DFT results

compound	space group	system	method	remark	result
AuGeAs2	C2/m, no. 12	-0.75% biaxial strain in the (010) plane	PET-OMat-S (machine-learned potential)	-	mean atomic volume 20.5 Å^3/atom
Na2MnSnI6	R3, no. 146	-	HISS	-	bulk elastic modulus 20 GPa
InAlSb2	P-4m2, no. 115	-0.8% biaxial strain in the (001) plane	HSE06	without LO-TO splitting	maximum zone-center phonon frequency (no LO-TO splitting) 330 cm-1
BSF	P3m1, no. 156	-	r2SCAN+D3(BJ)	-	formation enthalpy -1.62 eV per atom
TaMo3	Fm-3m, no. 225	-	PBEsol+SOC	-	DOS near EF (about ±0.2 eV) 0.501 states/eV per atom; average Fermi velocity 6.684 10⁵ m/s
Cs2Li4Br5Cl	I-42m, no. 121	at 1 GPa	LDA	-	lowest Γ-point phonon frequency excluding acoustic modes (imaginary reported as negative) 53.49 cm-1
CrTe2	P63/mmc	-	LDA	not the ground state; doubtful	mean atomic volume 23.4 Å^3/atom
ZnMoS4	P2/c, no. 13	-	r2SCAN+rVV10	-	a-axis length 5.559 Å; cell parameter along the b axis 7.711 Å; cell parameter along the c axis 5.725 Å; ρ_calc 3.937 g/cm3; average nearest-neighbor distance 2.271 Å; conventional unit cell angle β 95.50 °